First-principles data

Crystal, Symmetry, Method, Mean density of states in a window of roughly ±0.4 eV centred on EF [states/eV per atom]
hexagonal YPd2Al, #194, DFT (PBEsol), 0.542
HfZrTi2Al3, Amm2, TM, 0.635
tetragonal Rh5In7, #107, r²SCAN+SOC, 0.559
MnP-type palladium monosilicide, -, hybrid DFT (HSE06), 0.225